Crystal; Symmetry; System; Functional; Remark; CBM depth below vacuum (semi-local functional) [eV]; VBM depth below vacuum (semi-local functional) [eV]
Sb8Se9S3; P-1; (001) surface; r²SCAN+rVV10; -; 4.03; 5.18
O12Pb4TiZr3(100); No. 107; -; r²SCAN+rVV10; -; 2.81; 5.48
Al4F24InK4Na4Tl3(110); No. 111; -; r²SCAN+rVV10; about 1.3 eV less on a face of like energy; 1.18; 6.01
GaGeH3CO3(001); No. 2; -; r²SCAN+rVV10; -; 2.41; 6.58
Ga8O11F2; C2/m; (001) surface; r²SCAN+rVV10; -; 4.13; 5.17
Ag3DyTe3(10-11); No. 148; -; r²SCAN+rVV10; "a learned potential puts a cut that couldn't be used 0.06 J/m² lower; 4f levels left out"; 3.69; 5.04
Ag3F6In(11-20); No. 148; -; r²SCAN+rVV10; -; 5.58; 6.83
H4O10Se2U(10-2); No. 14; -; r²SCAN+rVV10; -; 5.03; 7.84
AlAuF8(001); No. 56; -; r²SCAN+rVV10; -; 8.06; 10.09
CdCu2GeSe3Te(001); No. 8; -; r²SCAN+rVV10; from the mean of two faces 0.3 eV apart; 4.61; 4.74
Br2F2Pt(100); No. 15; -; r²SCAN+rVV10; -; 5.69; 7.27
Cs4Ni2STe5(001); No. 6; -; r²SCAN+rVV10; -; 2.36; 2.76
Bi6Cl6MoO9(001); No. 11; -; r²SCAN+rVV10; -; 6.99; 7.74
Ni2TiRe2TeO14; R3; (0001) surface; r²SCAN+U+rVV10; -; 6.08; 8.98
GdO4Ta(100); No. 14; -; DFT-r2SCAN; about 1.4 eV more on a face of like energy; 1.71; 5.82
BC4CuN4(110); No. 215; -; r²SCAN+rVV10; -; 3.86; 7.32